First-principles data

PBE run on SiGe (P-3m1), Sb substituting for Si, 1 in 18 finished: energy of substitution = 0.82 eV
r2SCAN run on intermetallic ThIr (No. 63), substitutional Ga on the Ir site, 1-in-12 replacement finished: energy of substitution = 1.11 eV
r2SCAN run on HfZrGe2O8 (C2), In substituting for Ge (site 2 of 2), 1 in 4 finished: energy of substitution = 2.90 eV
PET-OMAD-S (machine-learned potential) run on hafnium titanium selenide (HfTiSe4), substitutional Zr on the Hf site in a sheet, 1-in-6 replacement finished: energy of substitution = -0.04 eV